r2SCAN ΔSCF on HSE06 geometries predicts that a Si atom (bonded to 3 O at 1.57 to 1.85 Å and 1 N at 1.79 Å; 2.2 Å from the defect's centre; 0.7 Å into the amorphous SiO2 from the interface) at an O vacancy (charge +2; 1.4 Å into the amorphous SiO2 from the interface) in a stack of SiO<sub>2</sub>/GaN(1-100) (remark: atoms' shifts narrowly missed their lab check; one small model of the interface; the frozen core made Si's shifts 12% too large in test molecules; not converged with the cell's size) has a change in the same atom's Si 2p binding energy on introducing the defect of 1.95 eV.
DD-RSH-CAM predicts that Si<sub>S</sub> in ordered GeSe<sub>0.75</sub>S<sub>0.25</sub> [P-1] (alloy with ordered site occupancies) (remark: may be too deep; a charge may not be stable) has a PL band width W(300 K) for electron capture by the -1 state of 0.22 eV.
r2SCAN+rVV10 gives the band of the O-H stretch of OH bonded to Hf (one mode per cell) at the reacting site before the step O-H* + Si(nPr)Cl3 → O-Si(nPr)Cl2* + HCl on hydroxylated m-HfO<sub>2</sub>(-111) surface (OH coverage: 2.3 nm⁻² terminal, 2.3 nm⁻² bridging) (A<sub>cell</sub> = 1.3 nm²) (remark: not checked against measurements) an IR intensity per cell with the field normal to the surface of 13 km/mol.
PW6B95-D3(BJ)//ωB97X-D3(BJ) predicts that the gas-phase abstraction Rh(MeCp)(chd) + CH3 → Rh(cyclo[C(CH2)CHCHCHCH])(chd) + CH4 (chd: 1,3-cyclohexadiene) (remark: the same calculation in ωB97M-V missed its lab check on transition metals' reaction enthalpies) has a 298 K reaction enthalpy of -66.1 kJ mol⁻¹.
DFT (r2SCAN) gives B substituting for Si at the coincidence interface of Si-terminated NiSi2(111) with Ta-terminated WC-type TaN(0001) (substituting on the most compressed Si site, one solute atom per 0.88 nm², matched at 7:12 surface cells, rotated by 10.9°, TaN strained by -1% and -1%) (remark: not checked against measurements; an idealized interface, with no sites tried inside the TaN) an E<sub>seg</sub> relative to a substitutional site in bulk NiSi<sub>2</sub> (negative if bound) of -0.44 eV.
PBEsol ΔSCF on r2SCAN geometries gives a Sc<sub>Si</sub>-F<sub>i</sub> pair in 4H-SiC (4H polytype, charge -2, on the Si site with 4 C at 1.88 to 1.89 Å, atom: C with 3 Si at 1.77 to 1.87 Å, 1 Sc at 2.15 Å and 1 F at 2.25 Å, 2.1 Å from the defect) (remark: such values missed their lab check) a C 1s binding energy shift with respect to the corresponding site in the pristine bulk of -2.06 eV and a C 1s XPS chemical shift vs. the mean of all carbon sites in the defect-free crystal of -2.09 eV.
optB88-vdW//rev-vdW-DF2 predicts that C<sub>2</sub>H<sub>5</sub> on acac-precovered Rh(111) (1.9 acac/nm²) (1.57 nm² cell, acac: acetylacetonate) (remark: the same calculation in rev-vdW-DF2 missed its lab check on clean surfaces; the clean surface's cell may differ in width) has a coverage-induced change in adsorption energy from the clean surface (positive if weaker) of -0.10 eV.
hybrid DFT (HSE06) gives Mn<sub>Al</sub> in corundum (Al<sub>2</sub>O<sub>3</sub>) (charge 0, spin 2, about C1 symmetry, nucleus: O with 3 Al at 1.83 to 1.96 Å and 1 Mn at 2.08 Å, 2.08 Å from the atom with the most spin) a p-projected spin magnetization within the atom's PAW sphere of 0.033 electrons.